{"formula": "AlBAs2", "sg": "P-4m2", "case": "-1.5% biaxial strain in the (001) plane", "xc": "PET-MAD-S 1.6 (machine-learned potential)", "energy relative to the unstrained structure [meV/atom]": 4.603, "average in-plane normal stress (+ tensile, − compressive) [GPa]": -2.772}
{"formula": "Sc2GeO", "sg": "P63/mmc", "xc": "LDA (VWN)", "electronic DOS in a window of about ±0.2 eV centered on the Fermi energy [states/eV per atom]": 0.472}
{"formula": "RbInO2", "sg": "R-3m", "case": "-1.5% uniaxial strain along [0001]", "xc": "r2SCAN+rVV10", "energy relative to the unstrained structure [meV/atom]": 1.925, "uniaxial stress (+ tensile, − compressive) [GPa]": -2.476}
{"formula": "rhombohedral MgCdSe2", "sg": "R3m, #160", "xc": "hybrid DFT (HSE06)", "unit-cell parameter a [angstrom]": 4.279, "unit-cell edge length c [angstrom]": 20.91, "mass density [g/cm3]": 4.428, "avg. NN distance r_NN [angstrom]": 2.596, "shortest center-to-vertex distance in the Cd coordination polyhedron [angstrom]": 2.647, "maximum first-shell Cd–neighbour separation r_max [angstrom]": 2.660}
{"formula": "V2CSn MAX phase", "sg": "P63/mmc", "xc": "DFT (LDA)", "volume [Å^3/atom]": 12.8}
{"formula": "tetragonal TiNbWAl", "sg": "I-4m2, #119", "xc": "DFT-PBEsol", "electronic DOS in a window of about ±0.4 eV centered on the Fermi energy [states/eV per atom]": 0.639}
{"formula": "Co2NbSi2", "sg": "I4/mmm", "xc": "MS2", "remark": "doubtful: it includes the strain energy of another functional's geometry", "formation energy [eV/atom]": -0.47}
{"formula": "orthorhombic VSn3O8", "sg": "Immm, #71", "xc": "MACE-MPA-0 (machine-learned potential)", "remark": "doubtful: the cell and its end members may not have kept one structure", "energy of mixing ΔE_mix (reference states: SnO2 and VO2, both in space group P42/mnm) [meV/atom]": 10.21}
{"formula": "trigonal MgBe4CdTe6", "sg": "P3, #143", "xc": "PET-OMat-S (machine-learned potential)", "modulus of rigidity (Hill average) [GPa]": 22.46, "modulus of elasticity (Hill average) [GPa]": 57.98, "maximum zone-centre phonon frequency ω_max of the modelled cell [cm^-1]": 463.4, "energy of mixing ΔE_mix (reference states: Be5CdTe6 and Mg5CdTe6, both in space group P31m) [meV/atom]": 42.16, "isotropic Poisson ratio (VRH)": 0.290, "polycrystalline longitudinal sound velocity [km/s]": 3.950}
{"formula": "orthorhombic Ga2Te3", "sg": "Imm2, #44", "xc": "hybrid DFT (HSE06)", "calculated smallest valence-to-conduction band gap at the same k-point [eV]": 1.154}
{"formula": "tetragonal CuRh2Zn", "sg": "I-4m2, #119", "xc": "hybrid DFT (HSE06)", "magnetic moment per atom [μB per atom]": 0.31}
{"formula": "monoclinic RbLiZn3O4", "sg": "Cm, #8", "xc": "hybrid DFT (HSE06)", "mass density [g/cm3]": 5.098, "avg. NN distance r_NN [angstrom]": 2.049, "unit-cell parameter a [angstrom]": 11.62, "b-axis lattice constant [angstrom]": 3.377, "unit-cell edge length c [angstrom]": 8.206, "β (conventional cell) [°]": 134.5}
{"formula": "orthorhombic CdB2O4", "sg": "Cccm, #66", "xc": "DFT (r2SCAN)", "formation energy [eV/atom]": -2.13}
{"formula": "monoclinic MoGaOBr4", "sg": "C2, #5", "xc": "rVV10", "formation energy [eV/atom]": -1.14}
{"formula": "TiGa2Al", "sg": "I-4m2", "case": "on the lattice of ZrGa2Al", "xc": "DFT (r2SCAN)", "basal-plane ρλ [10⁻¹⁶ Ω m²]": 14.74, "product of resistivity and electron mean free path along the c direction [10⁻¹⁶ Ω m²]": 17.01}
{"formula": "Sr2CdO3", "sg": "Imm2", "case": "+1.6% biaxial strain in the (001) plane", "xc": "OFR2", "calculated E_gap [eV]": 1.49}
{"formula": "RuO2", "sg": "P42/mnm", "case": "+1.5% uniaxial strain along [100]", "xc": "GFN1-xTB (tight binding)", "energy relative to the unstrained structure [meV/atom]": 1.005, "uniaxial stress (+ tensile, − compressive) [GPa]": 1.907}
{"formula": "orthorhombic Mg3Rh2Au", "sg": "Cmmm, #65", "xc": "r2SCAN+rVV10", "formation energy [eV/atom]": -0.55}
{"formula": "orthorhombic TaNbCr4C4N2", "sg": "Imm2, #44", "xc": "DFT (LDA)", "calculated E_gap [eV]": 0.00}
{"formula": "triclinic KBr3", "sg": "P-1, #2", "xc": "GW (G₀W₀@PBE)", "calculated smallest valence-to-conduction band gap at the same k-point [eV]": 3.876}
{"formula": "tetragonal SrAu2Sn2", "sg": "I4/mmm, #139", "xc": "DFT-PBEsol", "calculated E_gap [eV]": 0.00}
{"formula": "Sn2S2SeTe", "sg": "P3m1", "xc": "LDA (VWN)", "electronic DOS in a window of about ±0.2 eV centered on the Fermi energy [states/eV per atom]": 0.234}
{"formula": "hexagonal CaZnOS", "sg": "P6_3mc, #186", "case": "+1.5% strain applied along the [11-20] axis", "xc": "DFT-PBEsol", "remark": "without LO-TO splitting", "highest Γ-point phonon frequency [cm^-1]": 602}
{"formula": "cubic CsRbZnTe", "sg": "F-43m, #216", "xc": "DFT (r2SCAN)", "unit-cell parameter a [angstrom]": 8.810, "mass density [g/cm3]": 3.996, "avg. NN distance r_NN [angstrom]": 3.815}
{"formula": "monoclinic Ag4SiGeTe6", "sg": "Cm, #8", "xc": "DFT (r2SCAN)", "mean nearest-neighbour (NN) distance of germanium for a coordination number of 4 [angstrom]": 2.677, "mean nearest-neighbour (NN) distance of silicon for a coordination number of 4 [angstrom]": 2.570}
{"formula": "tetragonal Mg2TiAl", "sg": "P4/mmm, #123", "xc": "DFT (LDA)", "volume [Å^3/atom]": 17.7}
{"formula": "tetragonal Cs2MgI4", "sg": "I4/mmm, #139", "xc": "DFT (r2SCAN)", "formation energy [eV/atom]": -1.69}
{"formula": "WIr2", "sg": "Cmcm", "case": "on the lattice of WNi2", "xc": "DFT-PBEsol", "resistivity ρ at 300 K [μΩ cm]": 9.5}
{"formula": "tetragonal YSc2InN", "sg": "P4/mmm, #123", "xc": "DFT (LDA)", "electronic DOS in a window of about ±0.4 eV centered on the Fermi energy [states/eV per atom]": 0.448}
{"formula": "tetragonal SrAg2Te2", "sg": "I4/mmm, #139", "xc": "DFT-PBEsol", "elastic stiffness c13 [GPa]": 34.11, "elastic stiffness c33 [GPa]": 95.19, "elastic stiffness c44 [GPa]": 8.50, "isotropic Poisson ratio (VRH)": 0.358, "polycrystalline longitudinal sound velocity [km/s]": 3.179, "polycrystalline transverse sound velocity [km/s]": 1.497}
{"formula": "cubic HfTiRu2", "sg": "Fm-3m, #225", "case": "+2.4% biaxial strain parallel to (001)", "xc": "mBEEF", "electronic DOS in a window of about ±0.2 eV centered on the Fermi energy [states/eV per atom]": 0.205, "average Fermi velocity [10⁵ m/s]": 4.919, "energy relative to the unstrained structure [meV/atom]": 23.28, "average in-plane normal stress (+ tensile, − compressive) [GPa]": 10.63}
{"formula": "Nb2Ta", "sg": "C2/m", "case": "+1.5% uniaxial strain along [100], other dimensions held", "xc": "hybrid DFT (HSE06)", "remark": "without LO-TO splitting", "highest Γ-point phonon frequency [cm^-1]": 188}